Computed values

r2SCAN on r2SCAN+rVV10 geometries gives a surface Hf atom (bonded to 6 O, and to O of the adsorbate; 1.9 Å below the adsorbate-free surface's top heavy atom) beside the adsorbed product of the step O-Ta(NMe2)4* + H2O → O-Ta(NMe2)3(OH)* + HNMe2 (earlier: Ta(NMe2)5 binds at O-H and loses NMe2 as HNMe2) on hydroxylated m-HfO₂(1̄11) with terminal and bridging OH coverages of 2.3 and 2.3 nm⁻² (0.76 nm⁻² coverage) (remark: the product may have lower forms) a Bader effective charge of hafnium in the ground state of 2.65 e and a QTAIM charge of Hf in the presence of the core hole, including the hole's charge of 2.80 e.